First-principles data

- SO2 adsorbed on a free monolayer of MoS2, coverage 0.72 per nm², intact: RPBE-D3//r2SCAN+rVV10 (remark: not checked against measurements) adsorbate binding energy E$_{b}$ (more negative = stronger binding) -0.23 eV
- clean TiN(100) slab, O atom (bonded to H and S, and to Ti of the surface) of intact adsorbed MeSO3H, coverage 0.86 × 10¹⁴ cm⁻²: r2SCAN+rVV10 (remark: at best metastable, as a reacted form is lower) O-H bond distance 0.98 Å, O-S bond distance 1.63 Å, r(O_ads–Ti_surf) 2.40 Å, height along the surface normal, measured from the adsorbate-free slab's topmost heavy atom 2.3 Å
- amorphous SiO2 with 4.1 OH per nm², reaction O-SiCl3* + H2O → O-SiCl2(OH)* + HCl (co-reactant's ligand exchange; following O-H* + SiCl4 → O-SiCl3* + HCl; the grafted Si is bonded to one O of the surface), 1.45 nm² cell: transition-state theory on ωB97M-V//r2SCAN+rVV10 with a CCSD(T) cluster correction (remark: r2SCAN+rVV10 missed its lab check on barriers; a higher saddle may lie on the way; one patch of a glass that a learned potential made) base-10 logarithm of the rate constant (s⁻¹) at 300 °C, with the adsorbed state as the initial state 2.8, base-10 logarithm of the rate constant (s⁻¹) at 400 °C, with the adsorbed state as the initial state 3.9
- pyridine adsorbed on Ru(0001), with a quarter layer of O in hcp hollows (2×2), associative (non-dissociative) adsorption at 0.99 nm⁻²: RPA@PBEsol//r2SCAN+rVV10 (remark: not checked against measurements) adsorbate binding energy E$_{b}$ (more negative = stronger binding) -1.35 eV
- isolated neutral C–Zn diatomic system, lowest state found, classical two-body scattering using the repulsive portion of V(R), COM collision energy: scalar-relativistic ωB97M-V (remark: not checked against measurements) transport cross-section σ$_{tr}$ at E = 100 eV 2.03 Å², transport cross-section σ$_{tr}$ at E = 300 eV 1.12 Å², transport cross-section σ$_{tr}$ at E = 1000 eV 0.534 Å², transport cross-section σ$_{tr}$ at E = 3000 eV 0.220 Å²
- one Mg atom on free-standing graphene with a six-atom hole (one ring) whose 6 rim atoms each carry one F: RPBE on r2SCAN+rVV10 geometries (remark: not checked against measurements; a lower state that displaces an atom of the sheet isn't counted) ΔE‡ for passage through the sheet from the most stable site 0.99 eV
- P substitutionals on Si sites at the (011) TB in C54 TiSi$_{2}$, solute loading 0.88 atoms nm⁻², a the shortest axis, c the longest: PBEsol + Landauer transport (remark: the same calculation in r2SCAN missed its lab check on pure metals' clean boundaries; the solute hardly binds there; the solute's site lies off the boundary plane; may not be converged) solute-induced increase in specific grain boundary resistance 0.024 fΩ m², Sharvin-corrected specific resistance 0.808 fΩ m², mean electron reflectance 33.1 %, specific Landauer conductance (per unit area) 0.4092 ×10¹⁵ S/m²
- anatase TiO2 with 4 interstitial H and 1 Ti vacancy in 8 formula units, lowest-energy configuration found, zero stress, space group P1: r2SCAN+rVV10 (remark: not checked against measurements) shortest H–ligand distance 0.980 Å, effective number of nearest neighbors around H 1
- wurtzite GaN with Sc on 16.7% of the cation sites, with the dopants confined to every second basal plane, stress-free, Ga40Sc8N48 cell: DFT (LDA) (remark: not checked against measurements) static dielectric constant perpendicular to c at fixed strain 10.46, ε$_{∥}$(0) for E ∥ c at fixed strain 11.69
- Ge-doped Mo(100) (one substitutional Ge in the topmost layer): r2SCAN+rVV10 on rescaled rev-vdW-DF2 geometries (remark: the same calculation in rev-vdW-DF2 missed its lab check on pure metals) formation energy of substitutional Ge on the Mo site (referenced to the elemental solids) -1.79 eV, solute segregation energy (zero at the corresponding site 4.6 Å deep, negative where this site is more stable) -2.16 eV
- a-In–Ga–Zn–O with cation ratio In:Ga:Zn = 3:1:2, O atom (neighbours Zn at 1.92 Å (which has 4 O), Zn at 2.08 Å (4 O), In at 2.17 Å (6 O), In at 2.24 Å (5 O); 1.94 Å from the defect) at an O vacancy (charge +2; the missing O was bonded to 2 In and 1 Zn; nearest metals Zn at 2.0 Å, In at 2.3 Å, In at 2.6 Å, Ga at 3.2 Å and Zn at 3.3 Å), broadening width 1 eV, energies corrected to reproduce the experimental peak in ZnO: LAK with a full core hole on r2SCAN geometries (remark: not checked against measurements; a learned potential made the glass) O K-edge XANES peak height (absolute cross section, peak 1 of 3) 1.04 Mb, O K-edge XAS peak cross-section (peak 2 of 3) 0.66 Mb, O K-edge XANES intensity at the top of peak 3 of 3 (as a cross section) 0.39 Mb
- (2×1) Si(100) with one chlorine atom chemisorbed on each atom of the surface dimers, etch step (*Si)2(*SiCl)SiCl → the surface without it + SiCl2(g) (SiCl2 leaving, with its neighbour's Cl; biaxially strained by -2%), lateral cell size: 1.14 nm²: HSE06-D3(BJ)//r2SCAN+rVV10 (remark: not checked against measurements; for the first to leave a perfect terrace; the product is barely a minimum) reaction energy (to the adsorbed products, before desorption) 4.83 eV
- amorphous Al2O3 between W(110) electrodes with 6.2 more O per nm², W atom (bonded to 14 W at 2.71 to 3.20 Å; 4.4 Å into the electrode from the electrode's outer plane) in a stack: PBEsol ΔSCF on r2SCAN geometries (remark: atoms' shifts narrowly missed their lab check; one small model of the interface; the stack has a lower, rebuilt form) W 4f7/2 XPS peak position in binding energy (E$_{F}$ = 0, calibrated to one measured peak) 31.16 eV, ΔBE (W 4f, vs. electrode-interior mean) 0.00 eV, ΔE$_{B}$(W 4f, initial state) relative to the electrode interior mean 0.00 eV, W 4f ΔBE (screening contribution, vs. electrode-interior average) 0.00 eV
- HfF$_{4}$ on the (100)-(2×1) face of diamond with one H per dimer atom, associative (non-dissociative) adsorption at 0.99 nm⁻²: RPBE-D3//r2SCAN+rVV10 (remark: not checked against measurements) adsorbate binding energy E$_{b}$ (more negative = stronger binding) -0.28 eV
- ZrO$_{2}$ in the monoclinic P21/c phase with cation-site fractions of 3.12% Ga and 3.12% Sc and a compensating O-site vacancy fraction of 1.56%, 0 GPa, Zr$_{30}$GaScO$_{63}$ quasirandom supercell, single configuration: DFT-HSE06 orientationally averaged static dielectric constant, clamped cell 19.7, smallest principal value of ε$_{r}$^S (static) 17.1, second-largest principal static permittivity at constant strain 20.3, largest principal static ε$_{r}$ at constant strain 21.6
- polar Pca2₁ ZrO$_{2}$ containing Sb on 6.25% of cation sites together with compensating O-site vacancies on 1.56% of O sites, fully relaxed at zero stress, one Zr$_{30}$Sb$_{2}$O$_{63}$ special quasirandom structure, uniform switching path that exchanges the polar and spacer layers: DFT (LDA) (remark: not checked against measurements) switching barrier E$_{b}$ 43.1 meV per formula unit, ΔE between final and initial polarization states, E$_{final}$ − E$_{initial}$, with dopants kept on their original sites 24.8 meV per formula unit, c-axis spontaneous polarization, half the polarization change on switching 48.8 μC/cm²
- Ga$_{2}$Pt$_{2}$Ba [P2$_{1}$/c], r2SCAN-optimized geometry with lattice parameters b < c < a: r2SCAN + Boltzmann transport with a constant mean free path (remark: this method missed its lab check; a component's sign depends on the scattering that is assumed; the bands' parts of the mean Hall coefficient nearly cancel, so unequal scattering could change even its sign; so anisotropic that a polycrystal's value can lie far from the mean) direction-averaged ordinary low-field Hall coefficient R$_{H}$ at 295 K (negative for electrons) 5.12 ×10⁻¹⁰ m³/C
- wurtzite AlN with Zn on 16.7% of the cation sites and Ti on 16.7% of the cation sites, stress-free, one quasi-random Al32Zn8Ti8N48 cell, single domain: DFT-r2SCAN (remark: not checked against measurements) C$_{11}$ 339 GPa, C$_{12}$ 140 GPa, C$_{13}$ 119 GPa, C$_{33}$ 298 GPa, C$_{44}$ 97 GPa
- yttrium-doped Al$_{0.75}$Sc$_{0.25}$N, hexagonal BN-like polymorph with planarity enforced, 8.33% cation-site doping, +2% biaxial strain relative to the wurtzite phase's (0001) plane, one Al$_{32}$Sc$_{12}$Y$_{4}$N$_{48}$ SQS cell: r2SCAN+rVV10 effective coordination number around N 3.9, mean bond length at N sites 1.959 Å
- surface reaction NCH$_{2}$CHN_ads → CH$_{2}$CHN_ads + N_ads on NiAl(110), Al/Ni termination: RPBE//rev-vdW-DF2 E$_{a}$ from the adsorbed reactant 1.34 eV
- gaseous SnCl2(SMe2)⁺, doublet, cation of: dichloro(dimethyl sulfide)tin: ωB97X-D3(BJ) charge on the Sn atom from Hirshfeld population analysis (HPA) 0.60 e, minimum Hirshfeld atomic charge q(Cl) -0.09 e, most positive stockholder (Hirshfeld) charge of any Cl atom -0.08 e, Hirshfeld charge on the dimethyl sulfide ligand 0.56 e, Hirshfeld spin population on the Sn atom 0.57, Hirshfeld ρ$_{s}$ per Cl atom 0.14
- Co (0001), bare, reaction [C6H5N]H* + Ru(EtCp)2 → [C6H5N]Ru(EtCp)* + EtCpH (Ru(EtCp)2 = bis(ethylcyclopentadienyl)ruthenium) at a full inhibitor layer of aniline (bound by aniline → C6H6N* + ½ H2; 2.0 per nm²), less one molecule per cell,, in-plane cell area 1.47 nm², pressure of the gas 10 Pa: transition-state theory on r2SCAN+rVV10 (remark: not checked against measurements; with estimated vibrations) log10 A (s⁻¹), reaction from the adsorbed state, 250 °C 13.1, common logarithm of the forward reaction rate coefficient (per second, from the adsorbed state) at 250 °C -9.8
- amorphous In-Zn oxide (In:Zn = 1:3), O atom (neighbours Zn at 1.91 Å (which has 4 O), Zn at 1.92 Å (3 O), Zn at 2.12 Å (5 O), Zn at 2.15 Å (5 O); 3.43 Å from the defect) at an O vacancy (charge +1; the missing O was bonded to 1 In and 3 Zn; nearest metals Zn at 1.9 Å, Zn at 2.0 Å, Zn at 2.4 Å, In at 2.6 Å and Zn at 3.1 Å): LAK on r2SCAN geometries (remark: not checked against measurements; a learned potential made the glass; it may ionize in a larger cell; this form is never the stable one in HSE06) ¹⁷O a$_{iso}$ -21.8 MHz, oxygen-17 principal hyperfine parameter A of smallest magnitude -15.5 MHz, intermediate-magnitude ¹⁷O A-tensor principal component -15.6 MHz, principal ¹⁷O HFCC (largest in magnitude) -34.1 MHz
- B in place of one Si atom 0.4 Å below the Si-terminated TaSi2(10-12) surface, B relaxes off the site: r2SCAN+rVV10 on rescaled rev-vdW-DF2 geometries (remark: the same calculation in rev-vdW-DF2 missed its lab check on pure metals) formation energy of substitutional B at the Si site relative to BH$_{3}$(g) − 3/2 H$_{2}$(g) and Si(s) -0.03 eV, solute segregation energy (zero at the corresponding site 4.2 Å deep, negative where this site is more stable) -0.58 eV
- monoclinic HfO$_{2}$, Ti interstitial, μ$_{tot}$(q = +2) = 0 μB, μ$_{tot}$(q = +1) = 1 μB: HISS (remark: the spin is unsure; a lower electronic state was found; such values missed their lab check) 0 K emission peak width (FWHM) for capture of a CBM electron by the +2 charge state 0.51 eV
- stack of SiO2 on 3C-SiC(001), at interface 2: TASK (remark: one small model of the interface; the same calculation in HSE06 missed its lab check) valence band offset (VBM of 3C-SiC less that of amorphous SiO2) 1.92 eV, conduction band offset (CBM of amorphous SiO2 less that of 3C-SiC) 4.58 eV
- gas-phase reaction of Ir(acac)(CO)$_{2}$ with SiCl$_{4}$ to give IrCl(CO)$_{2}$ and SiCl$_{3}$OC(CH$_{3}$)(CHC(CH$_{3}$)(O)) by ligand exchange, acac: acetylacetonate: PW6B95-D3(BJ)//ωB97X-D3(BJ) (remark: not checked against measurements) ΔH$_{rxn}$ at 298 K 100.0 kJ mol⁻¹
- wurtzite CdSe [P63mc], Si on Se's site: r2SCAN+rVV10 with HSE06 band edges (remark: spin-orbit coupling matters here, and is left out) trap level E$_{t}$ − E$_{v}$ (2+/0) 0.61 eV, trap depth E$_{c}$ − E$_{t}$ (2+/0) 0.98 eV, trap level E$_{t}$ − E$_{v}$ (0/−) 1.08 eV, trap depth E$_{c}$ − E$_{t}$ (0/−) 0.51 eV
- amorphous InGaZnO4 (cooled at 3 K/ps), O atom (neighbours Ga at 1.80 Å (which has 3 O), Ga at 1.83 Å (4 O), Zn at 2.01 Å (4 O); 2.52 Å from the defect) at an O vacancy (charge +1; the missing O was bonded to 3 Ga; nearest metals Ga at 1.9 Å, Ga at 1.9 Å, Ga at 2.2 Å, Ga at 2.9 Å and Zn at 3.4 Å): DFT-r2SCAN (remark: a learned potential made the glass; this form is never the stable one in HSE06) spin-up minus spin-down s-electron count in the atomic PAW sphere 0.005 electrons, p component of the local spin magnetization in the PAW sphere 0.064 electrons
- alpha-Ga$_{2}$O$_{3}$, C-for-Ga substitution: DFT-r2SCAN nearest-neighbour C–O distance, charge state +1 1.30 Å, off-centre displacement of the C atom at charge +1 0.82 Å
- clean RuAl(110) slab, Cl atom (bonded to Ru of the surface) of intact adsorbed SnCl4, coverage 1.00 × 10¹⁴ cm⁻²: PBEsol ΔSCF on r2SCAN+rVV10 geometries (remark: its lab check passed, but had no case like this; partly dissociated, with a bond stretched by over 18%; at best metastable, as a reacted form is lower) BE(Cl 2p3/2) relative to the Fermi edge with single-line experimental calibration 197.65 eV
- a-In-Zn-O with an In:Zn atomic ratio of 1:2: DFT-r2SCAN (remark: a learned potential made the glass) 4-fold coordinated In fraction 3 %, 5-fold coordinated In fraction 45 %, 6-fold coordinated In fraction 51 %, 7-fold coordinated In fraction 1 %